Computed values

orthorhombic Y2Au3Al5 (Cmc2_1) by r2SCAN => NN Au–Al separation 2.55 Å, NN Y–Au separation 2.90 Å, NN Y–Al separation 3.04 Å
EuIF (P4/nmm) by r2SCAN+rVV10 => average Bader charge of Eu 1.59 e, average Bader charge of I -0.74 e, average Bader charge of F -0.85 e
MgMn5P3 (Cmcm) by r2SCAN => mean atomic volume 15.3 A^3/atom
triclinic C9H5N (P-1) by r2SCAN+rVV10 => ΔEf 0.33 eV atom⁻¹
Ti2Mn3Al (P4/mmm) by r2SCAN => mean atomic volume 14.6 A^3/atom
tetragonal YPd14Sn (P4/mmm), Mössbauer hyperfine parameters of 119Sn by r2SCAN => δ(Sn) relative to CaSnO3 or SnO2 1.41 mm/s, quadrupole splitting ΔEQ of Sn 0.13 mm/s, principal component of the electric field gradient at the tin site -1.58 ×10²¹ V/m², asymmetry parameter of the electric field gradient at Sn 0.00
hexagonal ZrTa6Sn6 (P6/mmm) by r2SCAN => number of 5p electrons per tin atom in filled states 2.8, occupied Sn 5p band center relative to the Fermi level -3.48 eV
tetragonal Ba2PtBiN (P4/mmm) by r2SCAN+rVV10 => NN Pt–N separation 1.89 Å, NN Ba–N separation 3.04 Å, NN Ba–Bi separation 3.58 Å
monoclinic C3H9Cl2CuNO2 (P2_1/c) by r2SCAN+rVV10 => Curie temperature 1.1 K, mean-field estimate of the ordering temperature 2.8 K, Curie–Weiss temperature 2.8 K, spin-wave bandwidth 2.9 meV
orthorhombic Zr3Sn (Cmcm), Mössbauer hyperfine parameters of 119Sn by r2SCAN => δ(Sn) relative to CaSnO3 or SnO2 1.55 mm/s, quadrupole splitting ΔEQ of Sn 0.20 mm/s, principal component of the electric field gradient at the tin site -2.26 ×10²¹ V/m², asymmetry parameter of the electric field gradient at Sn 0.58
orthorhombic Ba6Mg7H26 (Immm) by r2SCAN => splitting of the top two valence bands 0.32 eV
Na2Ni2FeO6 (C2/m) by r2SCAN+U => NN Fe–O separation 1.86 Å, NN Ni–O separation 1.88 Å, NN Na–O separation 2.32 Å